DFT-r2SCAN gives iron orthotantalate (FeTaO4) (P-42_1m) a K0 of 220 GPa.

DFT-r2SCAN predicts that the CHf2 (01-13) surface (P-3m1) has a surface energy of 2.07 J/m2.

DFT-r2SCAN gives TlSc23Se24S24 (P1) a shear elastic modulus of 29 GPa and a Young's modulus (Y) of 74 GPa.

DFT-r2SCAN gives the Mg2O7Zn5 (10-1) surface (P2_1) (remark: on (10−1), nearest to O and Zn) a H2 dissociation barrier relative to the adsorbed molecule at the r2SCAN level of 0.31 eV, a dissociative adsorption barrier of gas-phase H2 (r2SCAN) of 0.18 eV and an ETS for H2 dissociation in r2SCAN of 0.18 eV.

r2SCAN+rVV10 gives the (010) surface of VO2F (P212121) an IP of 8.16 eV.

DFT-r2SCAN gives the Ag4S8Sc3Y (11-20) surface (P3m1) a surface energy of 0.99 J/m2.

DFT-r2SCAN predicts that the (10-12) surface of Y2ZrN3 (P63/mmc) has a WF of 2.98 eV.

DFT-r2SCAN predicts that CaMgO6Pb2 (R3) has a K0 of 130 GPa.

DFT-HSE06 predicts that CdGeIn3N5 (P222_1) has a calculated direct gap Eg^dir of 0.88 eV and a calculated fundamental gap including spin–orbit effects of 0.87 eV.

r2SCAN+U gives Ba7Co4O24Sb4Sr (Amm2) (remark: the crystal is unstable) a ΔE for O2 release of -9.56 eV per molecule.

DFT-r2SCAN gives V(Al)[0] in AlCMn2 (P6_3/mmc) a change in total cell magnetization due to one vacancy of 0.01 μB.

DFT-r2SCAN gives AuO2Y (P6_3/mmc) an atomic volume of 16.5 Å³/atom.

r2SCAN+U predicts that Na2O8P2V (P-3) (remark: the magnetic order is undecided) has a net spin moment of 0.08 μB/atom.

DFT-r2SCAN predicts that the Al2CuFe (110) surface (Fm-3m) has a WF of 4.65 eV.

r2SCAN with spin-orbit coupling in second variation gives Fe3Ni4Zn (P4/mmm) a r2SCAN magnetic anisotropy constant K of -0.44 MJ/m³, a magnetic anisotropy energy (MAE) per magnetic atom calculated with the r²SCAN functional of -0.036 meV and a r2SCAN m_orb at the site with the largest local moment of 0.048 μB.

DFT-r2SCAN gives HgMgNbO6Tl (R3) a crystal density of 8.38 g/cm3, an energy relative to competing phases of 75 meV/atom and an atomization energy per atom of 4.61 eV atom⁻¹.